First-principles data

α-cristobalite SiO$_{2}$(101) slab bearing 4.9 single silanols (≡Si-OH) per square nanometer of surface, band of the antisymmetric Si-O stretch of O bonded to two Si (one mode per cell) at the reacting site after the step O-SiMe3* + SiH2Cl2 → O-SiH2Cl* + SiMe3Cl (earlier: SiMe3(NMe2) binds at O-H and loses NMe2 as HNMe2), 1.6 nm² cell; DFT (PBEsol) (remark: the product may have lower forms); mean bond length ⟨r⟩ of the stretching bonds: 1.621 angstrom
reaction SiI* + H* → HI* + Si* on Si-terminated NiSi2(111) precovered with 15.6 Si per nm², 1.15 nm² cell; rev-vdW-DF2 (remark: this method missed its lab check on clean surfaces' barriers; the surface itself rearranges; no saddle, and the path may rise further); E$_{a}$ along the proposed path (from separately adsorbed reactants): 1.68 eV
the gas-phase dissociation La(NMe2)3 → La(NMe2)2 + NMe2; ωB97M-V//ωB97X-D3(BJ) (remark: not checked against measurements); BDE at 0 K: 3.46 eV
Mg2Pd [Fd-3m], r2SCAN structure; PBEsol + Boltzmann transport with a constant mean free path (remark: not checked against measurements); transverse Lorentz-force magnetoresistance Δρ/ρ (mean over three axes, B × MFP = 100 T nm): 13 %; transverse Lorentz-force magnetoresistance Δρ/ρ (mean over three axes, B × MFP = 1000 T nm): 200 %; orbital magnetoresistance with field parallel to current (average of three axes, B times mean free path = 100 T nm): 6.5 %; orbital magnetoresistance with field parallel to current (average of three axes, B times mean free path = 1000 T nm): 57 %